We ran PBEsol ΔSCF on r²SCAN+rVV10 geometries on a C atom (bonded to 3 F and C; C-F 1.33 to 1.34 Å, C-C 1.55 Å) of intact adsorbed hexafluoroacetylacetone (enol) on bare non-crystalline InGaZnO4 (adsorbate coverage of 0.86 per nm²) (remark: not checked against measurements; one small patch, and a learned potential made the glass; at best metastable, as a reacted form is lower; a bond of the surface opens) and found that its ΔBE(C 1s) vs. Hhfac(g) (C bonded to 3 F and C, heavy neighbors at 1.34, 1.34, 1.34, 1.52 Å) is -1.41 eV. When a free-standing (101) slab of polar orthorhombic (Pca21) HfO2 with 8 cation layers (polarization along c, 1 F⁻ adsorbed on the positive surface and 1 H⁺ on the negative surface per 36 Å² cell) is calculated with one-shot HSE06 on r²SCAN+rVV10 orbitals and geometries (remark: not checked against measurements; sensitive to the arrangement of H; the k-mesh can miss a band edge), the IE (positive polar face) is 7.69 eV, the ionization potential of the negatively polarized surface is 6.81 eV, the χ (P⁺ surface) is 2.26 eV, the electron affinity χ of the negatively poled surface is 1.38 eV and the calculated E_gap (counting any surface states) is 5.43 eV. When manganese at the (10-12)[1-210] symmetric tilt grain boundary in hcp ruthenium (Γ = 1/0.69 atoms/nm²) is calculated with r²SCAN (remark: this method missed its lab check), the solute binding energy at the most stable site relative to a substitutional site in bulk Ru, negative if bound is -0.38 eV. We ran ωB97M-V/SMD//B3LYP-D4 on the aqueous cleavage of the Si-N bond of Si(NH2)2(OH)-NHSiH3 (a cluster model of silicon nitride) by NH2OH (by its O) (3 further explicit waters, etchant at 1 mol/L, associative path) (remark: this method missed its lab check; probably overstates the barrier, as another protonated group would leave first; ωB97M-V's Si-N barriers are far below those from measured etch rates) and found that its ΔG‡(25 °C, largest rise from reactants or any earlier minimum) is 63.3 kJ mol⁻¹ and its log10 of the per-bond transition state theory rate in s⁻¹ at 25 °C in 1 M etchant is 1.7. When the gas-phase reaction SiH3(iPr) → SiH3 + iPr is calculated with r²SCAN-D4//PBE0-D3(BJ), the BDE at 298 K is 302.9 kJ mol⁻¹. When the gas-phase reaction GeH3(SH) → GeH3 + SH is calculated with a collision-limit estimate on CCSD(T)//PBE0-D3(BJ) (remark: not checked against measurements), the log10 of the upper-bound first-order rate constant (s⁻¹) in the high-pressure limit at 200 °C is -18.4, the log10 of the upper-bound first-order rate constant (s⁻¹) in the high-pressure limit at 300 °C is -12.2 and the log10 of the upper-bound first-order rate constant (s⁻¹) in the high-pressure limit at 400 °C is -7.9. We ran r²SCAN + a Boltzmann size-effect model on AlB2 in P6/mmm (monocrystalline with (10-10) top facet, current flow in the plane of that facet and normal to [-12-10], zero surface specularity) (remark: not checked against measurements; its bulk resistivity comes from a calculation that missed its lab check) and found that its ρ_film (5 nm, 295 K) is 10.7 micro-ohm cm, its ρ_film (10 nm, 295 K) is 7.41 micro-ohm cm and its ρ_film (20 nm, 295 K) is 5.46 micro-ohm cm. When [Cu(NH3)2]⁺ in aqueous solution (linear, S = 0) is calculated with ωB97M-V/SMD//B3LYP-D4 with no outer waters, the HOMO energy is -9.398 eV, the LUMO level (possibly a diffuse orbital) is 0.705 eV, the gas-to-solution transfer energy (continuum solvent model) is -248.5 kJ mol⁻¹ and the dipole moment relative to the centre of mass is 0.02 D. We ran optB88-vdW on rev-vdW-DF2 geometries on an ordered monolayer of the thiol C2H6S (R-SH → RS* + ½ H2, R = ethyl) on unmodified molybdenum (110) (remark: this kind of calculation missed its lab check) and found that its packing density with the lowest energy per molecule among 3.58, 4.09 and 4.77 is 3.58 molecules/nm². We ran r²SCAN on an O atom (bonded to 1 In, 1 Ga and 2 Zn; 3.36 Å from the defect) at an O vacancy (charge +2; the missing O was bonded to 1 Ga and 2 Zn; nearest metals Zn at 2.4 Å, Zn at 2.5 Å, Ga at 3.0 Å, Zn at 3.6 Å and Zn at 3.6 Å) in a-InGaZnO (In:Ga:Zn = 1:1:2) (remark: such values missed their lab check; a learned potential made the glass) and found that its ¹⁷O quadrupole coupling constant (C_Q) is -3.25 MHz and its EFG tensor asymmetry is 0.77. We ran r²SCAN+rVV10 on the reaction In (adatom) + Si (top layer) → In (top layer) + Si (adatom) (an adatom's exchange into the top layer) on biaxially strained (−3.0%) clean Si(001)-(2×1) (in-plane supercell area 2.22 nm²) (remark: not checked against measurements) and found that its Ea is 1.82 eV, its reverse activation energy is 0.65 eV and its Ea,overall (largest energy increase from any state to a later one) is 1.82 eV. We ran RPBE//r²SCAN+rVV10 on the removal of one surface atom as NH3(g) on initially bare β-Si3N4(10-10), after adsorbing 6.8 HCl per nm² (1.32 nm² cell) (remark: not checked against measurements; a rebuilt layer, which a real surface needn't reach; an upper bound) and found that its energy required for removal at the least strongly held site found, any ligands being taken from the surface is 4.54 eV. We ran r²SCAN+rVV10 on HfO2 in the tetragonal P42/nmc phase with 12.5% lutetium and 12.5% tantalum substitution on the cation sublattice (stress-free, Hf24Lu4Ta4O64 SQS supercell, one configuration) (remark: this method missed its lab check) and found that its E − E_Pca2_1 is 38.5 meV per formula unit. We ran RPBE//r²SCAN+rVV10 on the reaction SnH4(g) + H* → SnH3* + H2(g) (exchange with a surface group; the two bonds swap partners) at a surface Ge atom on H-covered Ge(110) (1.36 nm² cell) (remark: not checked against measurements; other bonds change too; the product isn't quite the equation's) and found that its reverse barrier from the adsorbed products is 1.38 eV. We ran PBEsol ΔSCF on HSE06 geometries on a Si atom (bonded to 1 O at 1.68 Å and 2 Si at 2.40 Å; 2.5 Å from the defect's centre; 1.3 Å into the Si from the interface) at a regular Si-Si bond with added H (charge -1; 1.2 Å into the Si from the interface) in a stack of nitrided SiO2 on (001) silicon (remark: atoms' shifts narrowly missed their lab check; one small model of the interface; atoms move off their sites; the frozen core made Si's shifts 12% too large in test molecules) and found that its binding-energy shift of the Si 2p photoemission line from its mean position in the defect-free Si interior is 0.04 eV, its silicon 2p chemical shift excluding final-state screening, referred to the average photoemission line inside the Si without the defect is -0.11 eV and its ΔBE(Si 2p), final-state term, w.r.t. mean line inside defect-free Si is 0.15 eV. We ran transition-state theory on r²SCAN+rVV10 on the reaction HfI4 → HfI3* + I* at a full inhibitor layer of ethanol (bound by EtOH → C2H5O* + ½ H2; 4.7 per nm²) on bare Cu(111) slab (supercell area 1.48 nm², p_gas = 10 Pa) (remark: not checked against measurements; a product has no bond to the surface, and might desorb; from a constrained structure, not a true saddle; includes a rearrangement of the surface; the inhibitors move aside, over an unknown barrier; with estimated vibrations) and found that its log10 of the site-normalized net reaction rate in s⁻¹ at 150 °C, with competing channels neglected is 4.0, its log10 of the site-normalized net reaction rate in s⁻¹ at 250 °C, with competing channels neglected is 3.9 and its log10 of the site-normalized net reaction rate in s⁻¹ at 350 °C, with competing channels neglected is 3.9.